Calculated properties

Sr3HfMn2O9 (P-3m1) by PBEsol -> heat of formation -2.77 eV per atom
TaF3Br (C2/m) by TASK -> theoretical direct band gap 2.597 eV
FeIr3 (Pm-3m) by r2SCAN -> cell parameter a 3.817 Å, density ρ 18.89 g/cm3, nearest-neighbor distance averaged over all atoms 2.699 Å; vs experimental value: a = 3.792 Å (chengdeite), density 19.3 g/cm³ (chengdeite, X-ray density)
C₄OS₅ (No. 7), under 2 GPa pressure by rVV10 -> harmonic mean of the directional hole effective masses 1.677 m0
elpasolite Cs₂NaYbCl₆ by HSE06 -> electron effective mass m* 0.38 m0
hexagonal La₂O₃ (No. 164) by HSE06 -> cell parameter a 3.917 Å, cell parameter along the c axis 6.137 Å, density ρ 6.634 g/cm3, nearest-neighbor distance averaged over all atoms 2.429 Å, shortest center-to-vertex distance in the La coordination polyhedron 2.355 Å, longest La–neighbour distance in the first coordination sphere 2.724 Å; vs experimental value: a = 3.937, c = 6.13 Å (hexagonal), density 6.51 g/cm³ (hexagonal, X-ray)
Mg₂HgZnS₄ (No. 8) by r2SCAN -> electron effective mass m* 0.19 m0
Heusler MnCo₂Ge by HSE06 -> N(E) within ~0.2 eV of E_F 0.440 states/eV per atom, spin polarization near E_F -24.01 %, max. atomic spin moment m_s 3.633 μ_B; vs experimental value: ordered moment 3.6 μB (L21, for Mn)